Compound & Symmetry & Case & Method & Remark & Calculated band gap [eV] \\
\hline
(10-10)-oriented Ca$_3$PdIn$_3$Ge$_2$ surface & P-62m, No. 189 & 6.3 Å film & PBEsol & - & 0.00 \\
(11-20)-oriented BaPdP surface & P6$_3$/mmc, No. 194 & 4.2 Å film & HSE06 & - & 0.00 \\
(0 1 0)-oriented MnOF$_2$ surface & P2$_1$/c, No. 14 & 9.8 Å film & HSE06 & - & 1.32 \\
Cs$_2$Zn$_7$CdP$_2$As$_4$ & Fmm2, No. 42 & - & r2SCAN & doubtful: the gap is so narrow that the bands may be crossed or inverted & 0.13 \\
(0 1 0)-oriented MgZr$_3$Pt$_2$PdIn$_2$ surface & Amm2, No. 38 & 6.5 Å film & HSE06 & - & 0.00 \\
Fe$_2$Se$_3$ & R-3c, No. 167 & - & v2-sregTM & - & 0.00 \\
KBiSTe & R3m & - & PBEsol & - & 1.40 \\
Hf4Ag3AuCu16 & P-43m & - & GAM & - & 0.00 \\
(11-20)-oriented V$_4$C$_2$PS surface & P-6m2, No. 187 & 7.6 Å film & HSE06 & - & 0.00 \\
MgLaPd2Ge2 & - & (10-10) film, about 8 Å thick (on the ordered crystal's own axes), with Pt for the outermost Pd & HISS+SOC & - & 0.00 \\
(11-20)-oriented Ru$_5$Rh surface & P-6m2, No. 187 & 6.7 Å film & PBEsol & - & 0.00 \\
Mg2Sc3Pd4 & P-3m1 & (0001) surface, 8.7 Å film & HSE06 & - & 0.00 \\
Ti2WCr3 & P4/mmm & - & r2SCAN & - & 0.00 \\
HfTaWSn & Pm, No. 6 & - & rVV10 & - & 0.00 \\
(1 0 1)-oriented Pt$_2$Ni$_3$Al$_5$ surface & P4/mmm, No. 123 & 8.7 Å film & HSE06 & - & 0.00 \\
CaLa$_2$Ni$_2$ & Cmmm, No. 65 & - & PBEsol & - & 0.00 \\